formula	system	functional	remark	result
V_O with added F near the a-HfO$_2$/a-Al$_2$O$_3$ interface	a-Al$_2$O$_3$ side of interface 1, d = 1.9 Å	DFT-HSE06	one site in one model; a lower structure may be missing; not checked against measurements	binding energy of F relative to a free F atom (positive if bound), Fermi level at the VBM of amorphous HfO$_2$ 2.83 eV; F binding energy with E$_F$ at midgap of a-HfO$_2$ (free-atom reference, positive = bound) 5.60 eV
(111)-oriented germanium in which every top surface atom carries one H atom	etch step (*Ge)GeHF2 + H2O(g) → *GeH + GeHF2(OH)(g) (H2O breaking the last Ge-Ge back bond), cell area 1.25 nm²	RPBE//r2SCAN+rVV10	not checked against measurements	E$_{ads}$ of the reactant (negative if bound) 0.10 eV; energy of reaction for infinitely separated reactants and products 0.11 eV; reaction energy from separated reactants to adsorbed products 0.31 eV; desorption energy E$_{des}$ of the volatile product -0.20 eV
H-covered 3C-SiC(001) 2×1 surface	reaction SiH4(g) + H* → SiH3* + H2(g) (exchange with a surface group; the molecule's Si atom gives one of its own H atoms to the leaving group, and takes the surface's) at a surface Si atom, 1.52 nm² supercell	r2SCAN+rVV10	not checked against measurements	barrier height referenced to the adsorbed state 2.36 eV; transition state energy with respect to the isolated reactants 2.19 eV; reverse activation energy from the adsorbed products 2.10 eV; effective energy barrier including the desorption step (largest climb from any state to any later state) 2.36 eV
a bilayer of GaSe-type Ga2SSe (S-Ga-Ga-Se from the bottom) in AbbA CbbC stacking	sites lettered from the bottom, anions in capitals	optB86b-vdW	not checked against measurements	calculated VBM–CBM gap 1.6 eV
layered hexagonal (held flat) AlN with Ca on 8.33% of the cation sites and Ti on 8.33% of the cation sites	clamped to the wurtzite phase's (0001) plane at 0% biaxial strain, one quasi-random Al40Ca4Ti4N48 cell	HSE06 on r2SCAN+rVV10 geometries	not checked against measurements	E$_{VBM}$ − E$_{VBM}$(wurtzite film), aligned at the anions 0.87 eV; anion-aligned CBM shift from the wurtzite film 0.06 eV
bilayer of GaSe-type GaInSe2 (Se-Ga-In-Se from the bottom) on SnSe2 in AbC BaaB stacking	stacking order: bottom → top, anions: uppercase, in-plane lattices: strained to match	r2SCAN+rVV10	not checked against measurements	energy relative to AbC AccA stacking 4.69 meV per unit cell; interlayer distance between facing atomic planes 3.193 Å; electrostatic potential jump from the vacuum below to the vacuum above -265.5 mV; interlayer shear phonon frequency with the layers treated as rigid 13.6 1/cm; rigid-layer breathing mode frequency 24.0 1/cm; transferred electron density Δn (bottom layer → top layer) -0.62 ×10¹² cm⁻²
(10$\bar{1}$0) α-quartz SiO$_2$ bearing 7.6 vicinal OH groups per nm²	etch step (*O)2SiF2 + HF(g) + H2O(g) → (*O)SiF3 + *OH + H2O(g) (HF breaking the Si-O back bond, with H2O as the proton's relay; once the site has reacted with 1 HF), cell area 1.31 nm²	r2SCAN+rVV10	this method missed its lab check on barriers; a lower path may exist	E$_{act}$ (adsorbed reactants → TS) 1.07 eV; barrier height relative to the separated reactants -0.25 eV; reverse activation energy relative to the adsorbed products 0.21 eV
amorphous gallium zinc oxide with an atomic Ga:Zn ratio of 5:1	O atom (bonded to 3 Ga at 1.85 to 1.89 Å), quenched sample no. 5, free of defects	LAK on r2SCAN geometries	such values missed their lab check; a learned potential made the glass	C_Q(¹⁷O) 5.23 MHz